HSE06 run on Mg3SiS [Imma] (remark: doubtful: it includes the strain energy of another functional's geometry) finished: E_form = -0.50 eV/atom
r2SCAN run on Ge2AlTaO6, Bi dopant on a Ge site in a sheet, 1 of 6 replaced finished: ΔE_sub = 2.07 eV
vdW-DF-C09 run on Zn2Mo3O8 [P6_3mc], vanadium dopant on a Zn site (4-fold site), 1 of 4 replaced (remark: doubtful: the moment doesn't fit the electron count, so bands are partly filled on this k-mesh) finished: total spin moment ms of the cell = 1.731 μ_B, largest single-site spin moment (m_max) = 1.463 μ_B
PBEsol+DMFT run on Hf2Nb4CN5 [P3m1] finished: largest paramagnetic-state d-shell local moment at long times = 0.063 μ_B, largest equal-time local magnetic moment of any d shell = 1.625 μ_B
HSE06 run on Pd8GaTe2 [P-1] finished: near-Fermi-level density of states (DOS, window half-width ≈ 0.4 eV) = 0.298 states/eV per atom
HSE06+D3 run on InGa5Te3Se3 [Cm], free-standing 2D crystal, layer count 1 (remark: doubtful) finished: valence band maximum below the vacuum level = 5.67 eV
r2SCAN+rVV10 run on VCo3Ni3 [P6_3/m] (remark: doubtful: it includes the strain energy of another functional's geometry) finished: E_form = -0.09 eV/atom
HSE06 run on VRh5, (010) film, about 11 Å thick, with Ir for the outermost Rh finished: calculated Eg = 0.00 eV
WC run on Sr3AlO4F [I4/mcm], K dopant on a Sr site (10-fold site), 1 of 12 replaced (remark: doubtful: it includes the strain energy of another functional's geometry) finished: ΔE_sub = 3.99 eV
r2SCAN run on Ba2PN3 [P-1] finished: electron effective mass = 0.67 m₀
optB88-vdW run on TaNb2N3 [Imm2], neutral N monovacancy (site 2 of 4), 24 atoms per supercell finished: near-Fermi-level density of states (DOS, window half-width ≈ 0.4 eV) = 0.294 states/eV per atom
LDA run on Ru3Ir [Pmmn], (100) slab, film thickness 6.4 Å (remark: doubtful) finished: near-Fermi-level density of states (DOS, window half-width ≈ 0.2 eV) = 1.325 states/eV per atom
r2SCAN+D3(BJ)-ATM run on BaAgBiS3 [P2_1/m], (010) slab, film thickness 8.2 Å finished: calculated direct band gap = 1.880 eV
r2SCAN run on ScTaGa [P4/nmm], (100) surface, 9.7 Å film finished: average nearest-neighbour interatomic distance = 2.761 angstrom, distance between the top and bottom atomic planes of the slab = 7.887 angstrom, separation of the closest pair of atoms = 2.715 angstrom
HSE06 run on Hf2SnSe6, neutral Hf antisite on the Sn site in a sheet, 36-atom cell, chemical potentials of the pure elements finished: formation enthalpy = -3.89 eV
HSE06 run on InTaO3 [C2/m], (100) slab, film thickness 9.5 Å finished: valence band maximum below the vacuum level = 5.54 eV
r2SCAN+D3(BJ)-ATM run on TiPt5P [P4/mmm], neutral Ti antisite on the P site, 28-atom cell, chemical potentials of the pure elements finished: formation enthalpy = -0.53 eV
PET-OMat-S (machine-learned potential) run on YCu4P2 [P4_2/mnm] finished: bulk modulus K = 123 GPa
r2SCAN run on ordered Si0.5Ge0.125Sn0.375 [Cm] finished: near-Fermi-level density of states (DOS, window half-width ≈ 0.4 eV) = 0.074 states/eV per atom
LDA run on ScZnGaO4 [Imma], Mg dopant on a Ga site, 1 of 4 replaced (remark: doubtful: it includes the strain energy of another functional's geometry) finished: ΔE_sub = 0.22 eV
HSE06 run on Au2AgZn [R-3m], (11-20) slab, film thickness 7.2 Å finished: calculated Eg = 0.00 eV
HSE06 run on WIr2In [P4/mmm], Ag dopant on an In site, 1 of 8 replaced finished: ΔE_sub = 0.26 eV
mBEEF run on MgY2F8 [C2/m], (001) slab, film thickness 12.9 Å finished: valence band maximum below the vacuum level = 8.55 eV
WC run on KTlCu2Cl4 [I222] finished: calculated Eg = 2.71 eV
LDA run on Ti5Co2 [P-1], Sc dopant on a Ti site (12-fold site), 1 of 20 replaced (remark: doubtful: it includes the strain energy of another functional's geometry) finished: ΔE_sub = 0.32 eV
LDA run on CaPt2Ga2 [P4/nmm], (100) slab, film thickness 8.2 Å finished: work function Φ = 4.06 eV
optB88-vdW run on niobium diselenide (NbSe2) [P6_3/mmc] finished: near-Fermi-level density of states (DOS, window half-width ≈ 0.4 eV) = 0.642 states/eV per atom
HISS run on potassium iron(II) fluoride (KFeF3) [Pm-3m], O dopant on a F site, 16.7% O-doped (remark: doubtful: the result may have an error that comes from the set-up or the analysis) finished: largest single-site spin moment (m_max) = 3.864 μ_B
PBEsol run on Sr2NiGe [R3m], (11-20) slab, film thickness 6.3 Å finished: surface formation energy = 0.75 J m-2
PBEsol run on TaWNb2Co6Al6 [I4mm] finished: calculated Eg = 0.00 eV
PET-OMat-S (machine-learned potential) run on Ta3Nb5As3P5 [P1], Bi dopant on a P site (next to 6 Nb), 1 of 10 replaced finished: ΔE_sub = 3.75 eV
r2SCAN run on TaMoSi2C4 [P3m1], Ga dopant on a Mo site, 1 of 4 replaced finished: near-Fermi-level density of states (DOS, window half-width ≈ 0.4 eV) = 0.341 states/eV per atom